First-principles data

harmonic transition-state theory on optB88-vdW//rev-vdW-DF2 gives the surface step Mo(CH3)I3* + H* → MoI3* + CH4* on the (110) face of molybdenum (remark: the same calculation in rev-vdW-DF2 missed its lab check on barriers; the path may rise further; only an estimate, as no saddle converged) a log10(k_f/s⁻¹) at 200 °C, per site at unit coverages of 3.0, a log10(k_f/s⁻¹) at 300 °C, per site at unit coverages of 4.9 and a log10(k_f/s⁻¹) at 400 °C, per site at unit coverages of 6.2. harmonic transition-state theory on rev-vdW-DF2 predicts that the reaction SiClN(CH3)2* → SiN(CH3)2* + Cl* on Ni/Si-terminated NiSi(111) (remark: this method missed its lab check on barriers; the surface itself rearranges) has a log10 k_f(200 °C) in s⁻¹ of 6.2, a log10 k_f(300 °C) in s⁻¹ of 7.4 and a log10 k_f(400 °C) in s⁻¹ of 8.2. harmonic transition-state theory on RPBE//rev-vdW-DF2 gives the reaction CH3NHC* → CH3NC* + H* on Rh(111) a log10 k_f(200 °C) in s⁻¹ of -0.9, a log10 k_f(300 °C) in s⁻¹ of 1.5, a log10 k_f(400 °C) in s⁻¹ of 3.2 and a log10(k_rev/s⁻¹) at 300 °C, per site at unit coverages of 2.2. harmonic transition-state theory on rev-vdW-DF2 gives scission of surface-bound CCH2CH2CCCHCHC into surface-bound CCH2CH2C and CCHCHC on Ru(0001) (remark: this method missed its lab check on barriers) a log10 k_f(200 °C) in s⁻¹ of 6.0, a log10 k_f(300 °C) in s⁻¹ of 7.3, a log10 k_f(400 °C) in s⁻¹ of 8.2 and a log10(k_rev/s⁻¹) at 300 °C, per site at unit coverages of 2.7. harmonic transition-state theory on rev-vdW-DF2 gives the reaction SiHOC(CH3)(CHC(CH3)(O))* → SiOC(CH3)(CHC(CH3)(O))* + H* on Ir(211) (remark: this method missed its lab check on barriers) a log10 k_f(200 °C) in s⁻¹ of 5.7, a log10 k_f(300 °C) in s⁻¹ of 7.0, a log10 k_f(400 °C) in s⁻¹ of 8.0 and a log10(k_rev/s⁻¹) at 300 °C, per site at unit coverages of -2.7. harmonic transition-state theory on rev-vdW-DF2 predicts that the dissociation of adsorbed TaNF2 into adsorbed TaF2 and adsorbed N on the N-terminated (10-11) surface of ε-TaN (remark: this method missed its lab check on barriers; the saddle has no imaginary mode on a rigid slab) has a log10 k_f(200 °C) in s⁻¹ of -2.2, a log10 k_f(300 °C) in s⁻¹ of 0.5, a log10 k_f(400 °C) in s⁻¹ of 2.4 and a log10(k_rev/s⁻¹) at 300 °C, per site at unit coverages of 8.9. harmonic transition-state theory on RPBE//rev-vdW-DF2 gives Br atom transfer from adsorbed SiBr3 to the Si-terminated (112) surface of tetragonal MoSi2, leaving SiBr2* (remark: the saddle has no imaginary mode on a rigid slab; the saddle is mainly another motion than the bond's breaking) a log10 k_f(200 °C) in s⁻¹ of 7.4, a log10 k_f(300 °C) in s⁻¹ of 8.2, a log10 k_f(400 °C) in s⁻¹ of 8.8 and a log10(k_rev/s⁻¹) at 300 °C, per site at unit coverages of 5.8. harmonic transition-state theory on rev-vdW-DF2 gives the reaction CF3C(O)2CHC(O)CF2O* → CF2C(O)CHC(CF3)(O)O* + O* on Cu(111) (remark: this method missed its lab check on barriers) a log10 k_f(200 °C) in s⁻¹ of -3.2, a log10 k_f(300 °C) in s⁻¹ of -0.3, a log10 k_f(400 °C) in s⁻¹ of 1.7 and a log10(k_rev/s⁻¹) at 300 °C, per site at unit coverages of 9.3.